compound  symmetry  method  result
MgZn3O4  Cm  r2SCAN  electronic permittivity 3.81; lowest optical vibration at Γ 102 cm⁻¹; highest vibration at Γ, with the longitudinal shift 632 cm⁻¹
MgFeO(BO3)  Pnma  HSE06, on the structure from r²SCAN+U  electronic permittivity 3.64
CsBe2(BO3)F2  R32  r²SCANh  electronic permittivity 2.21; lowest optical vibration at Γ 70 cm⁻¹; highest vibration at Γ, with the longitudinal shift 1396 cm⁻¹
Rb2SbF5  Cmcm  HSE06  electronic permittivity 2.18; lowest optical vibration at Γ -15 cm⁻¹; highest vibration at Γ, with the longitudinal shift 562 cm⁻¹